At the Boltzmann equation in r²SCAN, with Mg's mass set to 112.4 level, MgBeTe2 (I-42d) (temperature: 300, mass of: Mg, mass: 112.4) shows a share of the lattice thermal conductivity that is tunnelling between modes at 300 K by the Boltzmann equation in r2SCAN, with one element's mass changed of 1.34 %, a share of the heat-carrying phonons' scattering that is by four-phonon collisions at 300 K by the Boltzmann equation in r2SCAN, with one element's mass changed of 7.9 %, a free path beyond which half of the heat is carried at 300 K by the Boltzmann equation in r2SCAN, with one element's mass changed of 123.8 nm, a lattice thermal conductivity along a at 300 K by the Boltzmann equation in r2SCAN, with one element's mass changed of 7.81 W/(m K), a lattice thermal conductivity along b at 300 K by the Boltzmann equation in r2SCAN, with one element's mass changed of 7.81 W/(m K) and a lattice thermal conductivity along c at 300 K by the Boltzmann equation in r2SCAN, with one element's mass changed of 6.57 W/(m K).
At the r²SCAN+rVV10, for one domain at 0 K level, stannite ZnCu2SiTe4 shows a size of the longitudinal piezoelectric coefficient d along c of 0.0 pC/N.
According to DFT (r2SCAN), AcNi2Sn2 (Fddd) has a root-mean-square Fermi velocity of 3.47 10⁵ m/s and a ratio of the middle to the lowest plasma frequency of 1.06.
According to DFT (r2SCAN), the In6Cu6Ca (1 0 0) surface (Immm) has a work function of 4.0 eV.
According to Boltzmann equation in r²SCAN, with Sb's mass set to 23, ilmenite NaSbO3 (temperature: 300, mass of: Sb, mass: 23.0) has a share of the lattice thermal conductivity that is tunnelling between modes at 300 K by the Boltzmann equation in r2SCAN, with one element's mass changed of 3.68 %, a share of the heat-carrying phonons' scattering that is by four-phonon collisions at 300 K by the Boltzmann equation in r2SCAN, with one element's mass changed of 8.5 %, a free path beyond which half of the heat is carried at 300 K by the Boltzmann equation in r2SCAN, with one element's mass changed of 24.5 nm, a lattice thermal conductivity along a at 300 K by the Boltzmann equation in r2SCAN, with one element's mass changed of 11.98 W/(m K), a lattice thermal conductivity along b at 300 K by the Boltzmann equation in r2SCAN, with one element's mass changed of 11.98 W/(m K) and a lattice thermal conductivity along c at 300 K by the Boltzmann equation in r2SCAN, with one element's mass changed of 3.82 W/(m K).
At the DFT (r2SCAN) level, the MoNb2Hf (1 0 3) surface (Immm) shows a work function of 3.6 eV.
At the AMSET without the carriers' screening of phonons (r²SCAN's bands fitted to HSE06's, with spin-orbit coupling) level, chalcopyrite MgSiAs2 shows a share of polar phonons in the pure crystal's scattering of electrons at 600 K of 94 %, a ratio of the best axis's peak power factor with electrons at 600 K by AMSET to the worst axis's at that doping of 1.6, a peak power factor with electrons at 600 K by AMSET along the best axis of 31.2 μW/(cm K²), a conductivity with 10¹⁹ electrons per cm³ at 600 K by AMSET of 123 S/cm and a mobility with 10¹⁹ electrons per cm³ at 600 K by AMSET of 77 cm²/(V s).
According to DFT (r2SCAN), the Mo2SrBaO6 (1 1 0) surface (Fm-3m) has a surface energy of 1.4 J/m2.
At the DFT (r2SCAN) level, the Mo4Ta (1 1 0) surface (I4/mmm) shows a surface energy of 3.0 J/m2.
According to r²SCAN+rVV10, HgAg2SiSe2S2 (C2) has a computed Kane energy of the transition across the least direct gap of 1.22 eV.
According to r²SCAN, for the best-conducting or the mean polarisation, Zn5Nd6 (I4/mmm) (remark: above a zero of ε1 at 1.30 eV that is too damped to count) has an energy of the lowest plasmon for the best-conducting or the mean polarisation of 12.07 eV.
At the DFT (r2SCAN) level, chalcopyrite ZnSiAs2 (I-42d) shows a static dielectric constant of 13.
According to DFT (r2SCAN), Zn10Fe3 (Fmm2) has a density of 7.73 g/cm³, an energy above competing phases of 4 meV/atom, a cohesive energy of 2.23 eV/atom and a states at Fermi level of 0.32 per eV per atom.
According to AMSET (on r²SCAN's bands), Ag3NaO2 (Ibam) (wavelength: 355, thickness: 2000, diameter: 50, bias: 3, gap: HSE06, bands: semilocal, hole mobility: 1) (remark: with an input set by hand) has a mobility of electrons in the photodiode of 21.7 cm²/(V s).
According to Boltzmann equation in r²SCAN, Be2ZnTe3 (Cc) has a share of the lattice thermal conductivity that is tunnelling between modes at 300 K by the Boltzmann equation in r2SCAN of 0.59 %, a ratio of the best direction's lattice thermal conductivity to the worst's at 300 K by the Boltzmann equation in r2SCAN of 1.16, a lattice thermal conductivity in r2SCAN at 300 K in the worst direction of 16.0 W/(m K), a mean width of the phonons, as a share of their frequency, at 300 K by the Boltzmann equation in r2SCAN of 0.53 % and a mean lattice thermal conductivity at 300 K by the Boltzmann equation in r2SCAN of 17.45 W/(m K).
According to phonons at Γ and the response to a field (r²SCAN+rVV10), Al2ZnSe2S2 (C2) has a static permittivity, as AMSET was given it of 7.9 and a polar phonon's effective energy of 41 meV.
At the MPB, on r²SCAN with the gap of HSE06 level, Ca2K2Si2O7 (P-31m) shows a shortest wavelength at which a waveguide's dispersion is anomalous of 620 nm.
At the r²SCAN+rVV10 level, MgCdPo2 (R3m) shows a formation energy of -0.5 eV/atom.
According to DFT (r2SCAN), NbW2C2 (R-3m) has a bulk modulus of 326 GPa.
At the revTPSS level, FeLaB (P4/nmm) (remark: the magnetic order is undecided) shows a magnetic moment of 0.2 μB/atom.
At the hybrid DFT (HSE06) level, WSc2O6 (P42/mnm) shows a computed band gap of 4.0 eV.
At the r²SCAN with independent particles and HSE06's gap, at 589 nm level, TaBiCaO5 (P21) (gap: HSE06, wavelength: 589, thickness: 500) shows a refractive index at 589 nm, if that lies below the direct gap of 2.21 and a birefringence at 589 nm, if that lies below the direct gap of 0.106.
Experimentally, MnO2 (I4/m) has a thermal conductivity of 0.65 W/(m K) (α, 300 K, n-type, hydrothermally synthesized sample). According to Boltzmann equation in r²SCAN+U, hollandite-type MnO2 (remark: without scattering by spins) has a ratio of the best direction's lattice thermal conductivity to the worst's at 300 K by the Boltzmann equation in r2SCAN+U of 3.09, a lattice thermal conductivity in its worst direction at 300 K by the Boltzmann equation in r2SCAN+U of 35.97 W/(m K) and a mean lattice thermal conductivity in r2SCAN+U at 300 K of 61.02 W/(m K).
Experiment gives Y2O2S (P-3m1) a density of 4.86 g/cm³ (trigonal, 293 K). According to r²SCAN+rVV10, hexagonal Y2O2S (P-3m1) has a density of 4.93 g/cm³, an energy above competing phases of -111 meV/atom and a cohesive energy of 7.06 eV/atom.
At the hybrid DFT (HSE06) level, In2MgCu2S5 (C2) shows a magnetic moment of 0.0 μB/atom.
At the DFT (r2SCAN) level, the AlAgTe2 (1 0 2) surface (I-42d) shows a surface energy of 0.4 J/m2.
According to DFT (r2SCAN), Mo2C (P-31m) has a ratio of the second-greatest to the greatest of the three principal plasma energies of 1, a share of sunlight that a flat surface absorbs of 38 %, a transmittance of daylight through a film 10 nm thick of 18 %, a plasmonic quality −ε1/ε2 at 633 nm of 0.00, a reflectance at 633 nm of 57 % and a contrast of the reflectance between polarisations at 633 nm of 4 points.
At the DFT (r2SCAN) level, SnZn2S4 (I-42m) shows a lattice thermal conductivity in its best direction at 300 K by the Boltzmann equation in r2SCAN of 13.08 W/(m K).
According to DFT (r2SCAN), Ba2W3O10 (C2/m) has a formation energy of -2.7 eV/atom.
At the r²SCAN+rVV10 level, Al4CuCa (Cmcm) shows a mean ε2 of the transitions between bands from 800 to 2500 nm of 42.4, a mean absorption of a small sphere in water from 700 to 1350 nm of 4.2 μm² per μm³ and a mean absorption of a small sphere in water from 400 to 700 nm of 9.9 μm² per μm³.
At the DFT (r2SCAN) level, ZrHfN (P3m1) shows a formation energy of -1.4 eV/atom.
According to r²SCAN+rVV10, the CsBrF4 (1 0 0) surface (Immm) has an ionization potential of 6.7 eV.